{"compound": "α-Ga2O3(11-20) with an IrGa overlayer", "method": "r2SCAN with HSE06 band edges", "remark": "this method failed its lab check", "Φ_Bn [eV]": 0.49, "Φ_Bp [eV]": 4.14}
{"compound": "crystalline AlCu deposited on a-HfO2", "method": "DFT (r2SCAN)", "remark": "a learned potential made the glass", "Φ_m,vac (separated metal slab) [eV]": 4.316, "unrelaxed interfacial separation energy per unit area [J/m2]": 1.873}
{"compound": "Cu3Ga on amorphous HfO2", "method": "DFT (r2SCAN)", "remark": "a learned potential made the glass", "Φ_m,vac (separated metal slab) [eV]": 4.333, "unrelaxed interfacial separation energy per unit area [J/m2]": 1.002}
{"compound": "film of MoO2(010) [P21/c] on MgO2H2(0001) [P-3m1]", "method": "r2SCAN+rVV10 with HSE06 band edges", "remark": "this method failed a lab check: a barrier's change between two metals on one substrate", "Φ_Bn [eV]": 5.59, "Φ_Bp [eV]": 0.96}
{"compound": "Pd5AlI2 (2L)", "method": "r2SCAN+rVV10", "remark": "this method failed a lab check: normal stiffness", "out-of-plane interlayer force constant per unit area [GPa/nm]": 47.8}
{"compound": "Na(110) deposited on Ta-terminated TaN(0001) (ε-TaN structure)", "method": "r2SCAN+rVV10", "ideal work of separation [J/m2]": 1.83, "W_ad (capped at 2γ_metal) [J/m2]": 0.53, "Young's contact angle [degrees]": 0, "interfacial distance [Å]": 2.45}
{"compound": "YCu5(10-10) [P6/mmm]/CaIn2P2(0001) [P63/mmc]", "method": "r2SCAN+rVV10", "shortest interfacial contact distance [Å]": 2.48, "dipole potential step across the interface [eV]": -0.84}
{"compound": "β-Ga1.5Al0.5O3/β-Al0.25In0.25Ga1.5O3 heterojunction (substrate: β-Ga2O3(−201))", "method": "a dielectric-dependent hybrid + SOC", "conduction band step from the first layer to the second layer [eV]": -0.257, "computed E_g(first layer) [eV]": 5.409, "computed E_g(second layer) [eV]": 5.051}
{"compound": "amorphous SiO2/largely crystalline HfO2 with an oxide layer of 3.6×10¹⁴ cations/cm², of which 50% are Nd and 50% are Sc", "method": "DFT (r2SCAN)", "remark": "a learned potential made the glass; this method failed its lab check", "threshold voltage shift [V]": -0.239, "thickness increment Δt [Å]": 1.202, "E_form per cation w.r.t. crystalline oxide [eV]": -0.201}
{"compound": "Ti2AlN(0001) [P63/mmc]/Fe(111) [Im-3m]", "method": "r2SCAN+rVV10", "ideal work of separation [J/m2]": 4.29, "shortest interfacial contact distance [Å]": 2.24, "contact potential difference Φ(film) − Φ(substrate) [eV]": 1.08}
{"compound": "Si(110) with a HfN overlayer", "method": "r2SCAN with HSE06 band edges", "remark": "this method failed its lab check", "Φ_Bn [eV]": 0.36, "Φ_Bp [eV]": 0.76}
{"compound": "6H-SiC(0001) with a MoP overlayer", "method": "DFT (r2SCAN)", "interface energy [J/m2]": 1.30}
{"compound": "MgF2(101) [P42/mnm]/InGaZnO4(11-20) [R3m]", "method": "r2SCAN+rVV10", "ideal work of separation [J/m2]": 0.58, "shortest interfacial contact distance [Å]": 2.04, "dipole potential step across the interface [eV]": 0.22}
{"compound": "Mo on InGaAs2(110)", "method": "r2SCAN with HSE06 band edges", "remark": "this method failed a lab check: a barrier's change between two contacts on one III–V crystal; this method failed a lab check: a barrier's change between two nitrides or other such compounds on Si or Ge", "Φ_Bn [eV]": -0.22, "Φ_Bp [eV]": 0.73}
{"compound": "film of Pt2Ge3(100) [Pnma] on HfO2(101) [P42/nmc]", "method": "r2SCAN+rVV10 with HSE06 band edges", "remark": "this method failed a lab check: a barrier's change between two metals on one substrate", "Φ_Bn [eV]": 2.71, "Φ_Bp [eV]": 3.60}
{"compound": "diamond(111) with a NbRh overlayer", "method": "r2SCAN with HSE06 band edges", "remark": "this method failed its lab check", "Φ_Bn [eV]": 4.23, "Φ_Bp [eV]": 1.07}
{"compound": "GaN with an a-Sm0.9Al0.1O1.5 overlayer", "method": "r2SCAN with hybrid band edges", "remark": "a learned potential made the glass; this method failed a lab check: barrier for electrons; 4f levels left out", "conduction band step from the semiconductor to the insulator [eV]": 1.343}
{"compound": "BeSe(110) [F-43m] on ZnS(110) [F-43m]", "method": "r2SCAN+rVV10 with dielectric-dependent hybrid r2SCAN band edges", "valence band step from the substrate to the film [eV]": 0.42}
{"compound": "O-terminated diamond(110) with a HfNi2Ga overlayer", "method": "DFT (r2SCAN)", "interface energy [J/m2]": -2.11}
{"compound": "monolayer PtSe2 on NiAl(110)", "method": "r2SCAN+rVV10 with HSE06 band edges", "remark": "this method failed a lab check: a barrier's change between two contacts, against spectra", "Φ_Bn [eV]": 1.025, "Φ_Bp [eV]": 0.716}
{"compound": "Ba2PbO4(001) [I4/mmm]/Ca4P2O(001) [I4/mmm]", "method": "r2SCAN+rVV10", "ideal work of separation [J/m2]": 1.66, "shortest interfacial contact distance [Å]": 2.20, "dipole potential step across the interface [eV]": -1.32}
{"compound": "diamond(001) with an IrO2 overlayer", "method": "DFT (r2SCAN)", "interface energy [J/m2]": 2.67}
{"compound": "O-terminated diamond(001) with a Pt3Sn overlayer", "method": "DFT (r2SCAN)", "interface energy [J/m2]": -0.27}
{"compound": "F-43m AlAs(110) on P-42m AgIn5Se8(001)", "method": "r2SCAN+rVV10", "ideal work of separation [J/m2]": 0.28, "shortest interfacial contact distance [Å]": 2.62, "dipole potential step across the interface [eV]": -0.55}